Calculated properties

hybrid DFT (HSE06) gives an Au_Rh center (site 1 of 2) in Ca2Rh4NiB4 in Fmmm, No. 69 (1/12 substitution) a near-Fermi-level density of states (DOS, window half-width ≈ 0.4 eV) of 0.144 states/eV per atom.
DFT (PBEsol) gives a neutral H interstitial in Ba2Rh in P-3m1 (27-atom cell) a near-Fermi-level density of states (DOS, window half-width ≈ 0.4 eV) of 0.633 states/eV per atom.